Task: estimate the HSE06-D3(BJ)//r2SCAN+rVV10 result for the ligand transfer F* + AlCl3 → Cl* + AlFCl2, which hands Cl to a top Zr atom (originally bonded to 5 F and 3 O) on fluorinated m-ZrO2(-111) with 18.0 F/nm² (1.33 nm^2 surface supercell) (remark: not checked against measurements; the starting site has a lower form; the surface is metastable, as it has a lower form).
Answer: energy of the deepest well located, relative to the separated reactants -1.85 eV and ΔE (most strongly bound state found → separated products) 1.97 eV

Task: estimate the HSE06-D3(BJ)//r2SCAN+rVV10 result for the ligand transfer F* + AlCl(CH3)2 → Cl* + AlF(CH3)2, which hands Cl to a top Ga atom (originally bonded to 3 F and 2 O; already with 1 Cl in place of as many F) on fluorinated β-Ga2O3 (010) surface with an F coverage of 11.6 nm⁻² (1.37 nm^2 surface supercell) (remark: not checked against measurements; the surface is metastable, as it has a lower form).
Answer: energy of the deepest well located, relative to the separated reactants -2.81 eV

Q: What does RPBE//r2SCAN+rVV10 give for the ligand transfer F* + SiBr4 → Br* + SiFBr3, which hands Br to a top In atom (originally bonded to 6 F) on InF3 surface with (01-12) orientation (1.17 nm^2 surface supercell) (remark: not checked against measurements)?
A: The energy of the deepest well located, relative to the separated reactants is -0.42 eV and the ΔE (most strongly bound state found → separated products) is -0.41 eV.

Task: estimate the HSE06-D3(BJ)//r2SCAN+rVV10 result for the ligand transfer F* + AlCl2(CH3) → Cl* + AlFCl(CH3), which hands Cl to a top Hf atom (originally bonded to 5 F and 3 O) on fluorinated m-HfO2(-111) with 18.3 F/nm² (1.31 nm^2 surface supercell) (remark: not checked against measurements; the starting site has a lower form; the surface is metastable, as it has a lower form).
Answer: energy of the deepest well located, relative to the separated reactants -1.79 eV

Q: What does rev-vdW-DF2//r2SCAN+rVV10 give for the ligand transfer F* + AlCl(CH3)2 → Cl* + AlF(CH3)2, which hands Cl to a top In atom (originally bonded to 3 O and 3 F) on fluorinated bixbyite In2O3(111) with 3.4 F/nm² (1.78 nm^2 surface supercell) (remark: not checked against measurements)?
A: The energy of the deepest well located, relative to the separated reactants is -2.51 eV and the ΔE (most strongly bound state found → separated products) is 1.91 eV.

Q: What does RPBE//r2SCAN+rVV10 give for the ligand transfer F* + BCl3 → Cl* + BFCl2, which hands Cl to a top La atom (originally bonded to 9 F) on LaF3 surface with (0001) orientation (1.33 nm^2 surface supercell) (remark: not checked against measurements)?
A: The energy of the deepest well located, relative to the separated reactants is -0.69 eV and the ΔE (most strongly bound state found → separated products) is 0.21 eV.

Task: estimate the rev-vdW-DF2//r2SCAN+rVV10 result for the ligand transfer F* + SiCl(CH3)3 → Cl* + SiF(CH3)3, which hands Cl to a top Sc atom (originally bonded to 5 F) on fivefold site on the (100) surface of ScF3 (1.62 nm^2 surface supercell) (remark: not checked against measurements).
Answer: energy of the deepest well located, relative to the separated reactants -1.44 eV and ΔE (most strongly bound state found → separated products) 1.22 eV